r2SCAN+rVV10 predicts that atomic Cl adsorbed on bare amorphous Al2O3 (coverage 0.90 per nm²) (remark: one small patch, and a learned potential made the glass) has a d_min(Cl_ads-Al_surf) of 2.15 Å.